Calculated properties

At the HSE06 ΔSCF level, an O atom (bonded to 3 Hf at 2.09 to 2.34 Å and 1 In at 2.38 Å; 2.5 Å from the defect's centre; 0.5 Å into the amorphous HfO2 from the interface) at an O vacancy (charge +2; 2.0 Å into the amorphous HfO2 from the interface) in a stack of bilayer of a-HfO₂ on top of a-InGa₃Zn₂O₈ (remark: atoms' shifts narrowly missed their lab check; one small model of the interface) shows an O 1s binding energy shift with respect to the same atom without the defect of 0.76 eV.
At the HSE06 ΔSCF on r2SCAN geometries level, an O atom (neighbours Ga at 1.87 Å (which has 4 O), Ga at 1.96 Å (5 O), Ga at 2.00 Å (4 O), Ga at 2.25 Å (5 O); 2.92 Å from the defect) at an O vacancy (charge +2; the missing O was bonded to 3 Ga; nearest metals Ga at 2.3 Å, Ga at 2.3 Å, Ga at 2.9 Å, Ga at 3.0 Å and Zn at 3.3 Å) in gallium zinc oxide (amorphous, 5 Ga per 1 Zn) (remark: not checked against measurements; a learned potential made the glass; includes a lasting rearrangement of the glass; without the cell's charged background, about 0.2 eV higher per unit of positive charge) shows an oxygen 1s core-level binding energy minus its mean value in the film without defects of 0.83 eV.
According to HSE06 ΔSCF on r2SCAN+rVV10 geometries, an O atom (in O4Ru; bonded to Ru) of reacted RuO4 (split into O3Ru (on Ga and N) and O (on Ga)) on bare GaN(10-10) (coverage 1.01 per nm²) (remark: not checked against measurements; other products may be lower; less sure, as electrons probably drifted into a level that the hole pulls down) has an O 1s BE shift (reference: O attached to Ru in RuO₄ vapor) of -3.87 eV.
At the r2SCAN ΔSCF level, a nearest-neighbor Ge_Y–Si_Y pair in cubic Y₂O₃ (Ia-3, #206) (charge 0, on the Y site with 6 O at 2.25 to 2.33 Å and the Y site with 6 O at 2.28 Å, atom: O with 1 Si at 1.65 Å and 2 Y at 2.46 to 2.54 Å, 1.6 Å from the defect) (remark: such values missed their lab check) shows an O 1s core-electron binding energy shift (ΔCEBE) relative to the pristine lattice of 0.39 eV, an initial-state component of the oxygen 1s XPS chemical shift, referenced to the defect-free host of 0.05 eV and a final-state term of the O 1s CLS (referenced to the defect-free bulk) of 0.34 eV.
At the LAK ΔSCF on r2SCAN geometries level, an O atom (of a hydroxyl; neighbours Zn at 2.03 Å (which has 4 O), Zn at 2.13 Å (5 O), In at 2.19 Å (5 O); H at 1.011 Å; 1.01 Å from the defect) at interstitial H (charge -1; as a hydroxyl; nearest metals Zn at 2.5 Å, Zn at 2.6 Å, Zn at 2.6 Å, Zn at 2.7 Å and In at 2.7 Å) in indium zinc oxide (amorphous, 1 In per 5 Zn) (remark: a learned potential made the glass; it may ionize in a larger cell; metals trap two of the electrons, and in HSE06 such forms are almost never as stable as charge +1; includes a lasting rearrangement of the glass; without the cell's charged background, about 0.2 eV higher per unit of positive charge) shows an oxygen 1s core-level binding energy minus its mean value in the film without defects of 1.54 eV.
According to HSE06 ΔSCF on r2SCAN+rVV10 geometries, a surface O atom (bonded to H and 2 La; 0.1 Å above the adsorbate-free surface's top heavy atom) beside the adsorbed product of the step O-Zr(NEtMe)3* + H2O → O-Zr(NEtMe)2(OH)* + HNEtMe (earlier: Zr(NEtMe)4 binds at O-H and loses NEtMe as HNEtMe) on hydroxyl-covered hexagonal La₂O₃(0001) bearing 10.0 OH groups per square nanometer (surface concentration Γ = 0.83 nm⁻²) (remark: its lab check passed, but had no case like this; one of several forms of this termination; the surface is metastable, as it has a lower form; the substrate's O line converged slowly; the product may have lower forms; a little less sure, as it converged slowly) has an O 1s binding energy shift relative to the substrate peak of 2.36 eV.
At the LAK ΔSCF on r2SCAN geometries level, an O atom (neighbours Ga at 1.83 Å (which has 3 O), In at 2.06 Å (6 O), In at 2.10 Å (5 O); 2.4 Å from the defect) at an O vacancy holding one H (charge -1; as H on metal; the missing O was bonded to 1 In and 3 Ga; nearest metals In at 1.5 Å, Ga at 1.7 Å, Ga at 2.1 Å, Ga at 2.7 Å and Ga at 3.0 Å) in indium gallium oxide (amorphous, 1 In per 1 Ga) (remark: not checked against measurements; a learned potential made the glass; metals trap two of the electrons, and in HSE06 such forms are almost never as stable as charge +1; includes a lasting rearrangement of the glass; without the cell's charged background, about 0.2 eV higher per unit of positive charge) shows an oxygen 1s core-level binding energy minus its mean value in the film without defects of -0.20 eV.
According to LAK ΔSCF on r2SCAN geometries, an O atom (neighbours Zn at 2.06 Å (which has 4 O), In at 2.14 Å (6 O), In at 2.28 Å (6 O), In at 2.28 Å (6 O); 2.49 Å from the defect) at interstitial H (charge -1; as H on metal; nearest metals Zn at 1.7 Å, In at 1.9 Å, In at 2.7 Å, In at 3.1 Å and In at 3.2 Å) in indium zinc oxide (amorphous, 2 In per 1 Zn) (remark: not checked against measurements; a learned potential made the glass; usually not the lowest form at this charge; without the cell's charged background, about 0.2 eV higher per unit of positive charge) has an oxygen 1s core-level binding energy minus its mean value in the film without defects of -0.73 eV.
According to HSE06 ΔSCF on r2SCAN geometries, an O atom (of a hydroxyl; neighbours Zn at 2.01 Å (which has 4 O), Zn at 2.11 Å (4 O), In at 2.21 Å (6 O); H at 0.975 Å; 0.98 Å from the defect) at interstitial H (charge -1; as a hydroxyl; nearest metals In at 2.4 Å, Zn at 2.5 Å, Zn at 2.5 Å, In at 2.6 Å and Zn at 3.4 Å) in indium zinc oxide (amorphous, 1 In per 2 Zn) (remark: a learned potential made the glass; it may ionize in a larger cell; metals trap two of the electrons, and in HSE06 such forms are almost never as stable as charge +1; without the cell's charged background, about 0.2 eV higher per unit of positive charge) has an oxygen 1s core-level binding energy minus its mean value in the film without defects of 1.73 eV.
At the HSE06 ΔSCF level, an O atom (bonded to 1 H at 0.97 Å and 2 Hf at 2.10 to 2.29 Å; bonded to the added H; 1.4 Å into the amorphous HfO2 from the interface) at an O vacancy with added 2 H (charge +4; 0.7 Å into the amorphous HfO2 from the interface) in a stack of bilayer of a-HfO₂ on top of a-In₃GaZn₂O₈ (remark: atoms' shifts narrowly missed their lab check; one small model of the interface; includes a wider rearrangement of the stack; the passivant doesn't stay bonded at the defect) shows an O 1s binding energy shift with respect to the same atom without the defect of 2.55 eV.
At the HSE06 ΔSCF level, an O atom (bonded to 1 Si at 1.61 Å and 1 Al at 1.75 Å with an angle of 118°; 2.4 Å from the defect's centre; 0.4 Å into the amorphous SiO2 from the interface) at an O vacancy with added H (charge -1; 1.4 Å into the amorphous Al2O3 from the interface) in a stack of bilayer of a-Al₂O₃ on top of a-SiO₂ (remark: atoms' shifts narrowly missed their lab check; one small model of the interface; includes a wider rearrangement of the stack) shows an O 1s binding energy shift with respect to the same atom without the defect of -0.52 eV.
At the PBEsol ΔSCF on HSE06 geometries level, an O atom (bonded to 2 Si at 1.61 to 1.68 Å with an angle of 125°; 2.5 Å from the defect's centre; 0.9 Å into the amorphous SiO2 from the interface at the Si face (0001) of 4H-SiC) at an O vacancy with added H (charge +1; 0.8 Å into the amorphous SiO2 from the interface at the Si face (0001) of 4H-SiC) in a stack of nitrided SiO₂ on the 4H-SiC{0001} faces (remark: atoms' shifts narrowly missed their lab check; one small model of the interface; a lower structure may be missing) shows an O 1s binding energy shift with respect to the same atom without the defect of 0.97 eV, an initial-state part of the defect-induced O 1s BE shift (same atom, with vs. without the defect) of 1.09 eV and a final-state (screening) contribution to the O 1s binding energy shift relative to the same atom in the defect-free structure of -0.12 eV.
At the HSE06 ΔSCF level, an O atom (bonded to 3 Al at 1.72 to 1.88 Å and 1 Zn at 2.08 Å; 2.4 Å from the defect's centre; 2.0 Å into the amorphous Al2O3 from the interface) at an O vacancy (charge +2; 0.1 Å into the amorphous Al2O3 from the interface) in a stack of amorphous Al2O3 on amorphous InGaZn4O7 (remark: atoms' shifts narrowly missed their lab check; one small model of the interface; includes a wider rearrangement of the stack) shows an O 1s binding energy shift with respect to the same atom without the defect of 0.39 eV.
At the LAK ΔSCF on r2SCAN geometries level, an O atom (bonded to 2 Hf at 2.06 to 2.33 Å and 3 Ti at 2.22 to 2.36 Å; 1.4 Å outside the electrode's outer plane) in a stack of TiN(111)–amorphous HfO₂–TiN(111) junction with O added at an areal density of 5.2 nm⁻² (remark: atoms' shifts narrowly missed their lab check; one small model of the interface; the stack has a lower, rebuilt form; the shift's zero is unsure by a few tenths of an eV) shows an O 1s XPS chemical shift referenced to the average binding energy of amorphous HfO₂ sites 3 to 5.5 Å from the metal of 0.14 eV.
At the HSE06 ΔSCF on r2SCAN geometries level, an O atom (neighbours Zn at 1.89 Å (which has 4 O), Zn at 1.93 Å (4 O), Zn at 2.09 Å (4 O), In at 2.11 Å (5 O)) in indium zinc oxide (amorphous, 1 In per 3 Zn) (sample 6, generated by quenching, no defect introduced) (remark: not checked against measurements; a learned potential made the glass) shows an oxygen 1s core-level binding energy minus its mean value in the film without defects of 0.00 eV.
At the r2SCAN ΔSCF on r2SCAN+rVV10 geometries level, an O atom (in C9H21O3Ti; bonded to C and Ti, and to Hf of the surface; one of 2 alike) of the adsorbed product of the step O-H* + Ti(OiPr)4 → O-Ti(OiPr)3* + iPrOH on hydroxylated (-111) surface of monoclinic HfO₂ with 2.3 terminal and 2.3 bridging OH groups per nm² (surface concentration Γ = 0.76 nm⁻²) (remark: not checked against measurements; the product may have lower forms) shows an O 1s BE shift vs. O bound to C and Ti in TTIP vapor of 0.13 eV and an initial-state part of the O 1s shift (relative to O bonded to C and Ti in gaseous Ti(OiPr)4) of 1.15 eV.
According to HSE06 ΔSCF, an O atom (bonded to 1 H at 1.00 Å and 3 In at 2.23 to 2.33 Å; bonded to the added H; 5.8 Å into the amorphous In3GaZn2O8 from the interface) at an O vacancy with added 2 H (charge +4; 6.8 Å into the amorphous In3GaZn2O8 from the interface) in a stack of bilayer of a-Al₂O₃ on top of a-In₃GaZn₂O₈ (remark: atoms' shifts narrowly missed their lab check; one small model of the interface; includes a wider rearrangement of the stack; an unsure alignment; the passivant doesn't stay bonded at the defect; the defect has rebonded away from its first site) has an O 1s chemical shift from the average binding energy in the bulk-like region of the amorphous In₃GaZn₂O₈ in the absence of the defect of 1.73 eV.
At the LAK ΔSCF on r2SCAN geometries level, an O atom (neighbours Ga at 1.87 Å (which has 5 O), Zn at 1.97 Å (4 O), In at 2.18 Å (6 O), In at 2.49 Å (6 O)) in amorphous InGaZnO_x (In/Ga/Zn molar ratio 2/1/3) (sample 6, generated by quenching, no defect introduced) (remark: not checked against measurements; a learned potential made the glass) shows an oxygen 1s core-level binding energy minus its mean value in the film without defects of -0.49 eV.
According to r2SCAN ΔSCF on HSE06 geometries, an O atom (bonded to 2 Ga at 1.96 to 2.09 Å, 1 Zn at 1.98 Å and 1 In at 2.08 Å; 2.5 Å from the defect's centre; 3.4 Å into the amorphous InGaZnO4 from the interface) at an O vacancy with 2 N in place of 2 O beside it (charge 0; 2.6 Å into the amorphous InGaZnO4 from the interface) in a stack of amorphous InGaZnO₄ capped with amorphous SiO₂ (model no. 2) (remark: atoms' shifts narrowly missed their lab check; one small model of the interface; includes a wider rearrangement of the stack; atoms move off their sites) has an O 1s binding energy shift with respect to the same atom without the defect of 0.43 eV.
At the LAK ΔSCF on r2SCAN geometries level, an O atom (of a hydroxyl; neighbours Ga at 1.88 Å (which has 5 O), Zn at 1.96 Å (4 O); H at 1.002 Å; 1.0 Å from the defect) at interstitial H (charge +1; as a hydroxyl; nearest metals Zn at 2.3 Å, Ga at 2.3 Å, Zn at 2.8 Å, Ga at 2.9 Å and Ga at 3.0 Å) in amorphous InGaZnO_x (In/Ga/Zn molar ratio 1/3/2) (remark: a learned potential made the glass; includes a lasting rearrangement of the glass; without the cell's charged background, about 0.2 eV higher per unit of positive charge) shows an oxygen 1s core-level binding energy minus its mean value in the film without defects of 1.22 eV.
At the PBEsol ΔSCF on HSE06 geometries level, an O atom (bonded to 4 Ga at 1.97 to 2.19 Å; 0.2 Å from the defect's centre; 1.4 Å into the GaN from the interface at the Ga face (0001) of GaN) at an N vacancy (charge 0; spin moment 1 μB; 1.3 Å into the GaN from the interface at the Ga face (0001) of GaN) in a stack of SiO₂/GaN (polar faces) (remark: atoms' shifts narrowly missed their lab check; one small model of the interface; the mean of any spin-split line; atoms move off their sites; includes this model's interface dipole) shows an O 1s chemical shift from the average binding energy in the bulk-like region of the amorphous SiO₂ in the absence of the defect of -0.23 eV.
According to r2SCAN ΔSCF on r2SCAN+rVV10 geometries, an O atom (bonded to C and Si) of intact adsorbed Si(OEt)4 on hydroxylated monoclinic ZrO2(-111), with 4.5 bridging OH per nm² (coverage 0.75 per nm²) (remark: not checked against measurements; a bond of the surface opens) has an O 1s CLS (ref. O bonded to C and Si in Si(OEt)4 gas) of -0.78 eV, an initial-state part of the O 1s shift (relative to O bonded to C and Si in gaseous Si(OEt)4) of 0.29 eV and a final-state (screening) part of the O 1s shift (relative to O bonded to C and Si in gaseous Si(OEt)4) of -1.07 eV.
At the LAK ΔSCF on r2SCAN geometries level, an O atom (bonded to 1 Hf at 2.06 Å and 3 W at 2.08 to 2.19 Å; 2.9 Å from the defect's centre; 1.3 Å outside the electrode's outer plane) at C on O's site (1.5 Å outside the electrode's outer plane) in a stack of m-HfO₂(010) between two W(110) contacts (5.6 extra O/nm²) (remark: atoms' shifts narrowly missed their lab check; one small model of the interface) shows an O 1s binding energy shift with respect to the same atom without the defect of 0.10 eV.
At the HSE06 ΔSCF on r2SCAN geometries level, an O atom (neighbours In at 2.10 Å (which has 5 O), In at 2.15 Å (5 O), In at 2.18 Å (4 O); 2.34 Å from the defect) at an O vacancy with one H 3.6 Å away (charge -1; as H on metal; the missing O was bonded to 2 In, 1 Ga and 1 Zn; the metals nearest to the vacant site are Zn at 1.8 Å, In at 1.8 Å, Zn at 2.5 Å, In at 2.7 Å and In at 3.5 Å) in amorphous InGaZnO_x (In/Ga/Zn molar ratio 4/1/1) (remark: not checked against measurements; a learned potential made the glass; it may ionize in a larger cell; metals trap two of the electrons, and in HSE06 such forms are almost never as stable as charge +1; without the cell's charged background, about 0.2 eV higher per unit of positive charge) shows an oxygen 1s core-level binding energy minus its mean value in the film without defects of -1.02 eV.